DFT results

We ran GGA-PBEsol on Ge<sub>2</sub>NiO<sub>7</sub>Si [P1] and found that its formation energy is -1.78 eV/atom.
We ran strained cells' stresses (r2SCAN+rVV10) on NaAlBiSb3 [Pnma] (temperature: 600, bands: hse06, carriers: electrons, doping: 19) and found that its longitudinal modulus, as AMSET was given it is 46 GPa.
We ran r2SCAN+D4 on STe<sub>2</sub>Zr [P2<sub>1</sub>/m] and found that its formation energy is -1.04 eV/atom.
When Cs3Bi2V3O12 [C2/c] is calculated with r²SCAN, the shear modulus is 23 GPa and the Young's modulus is 57 GPa.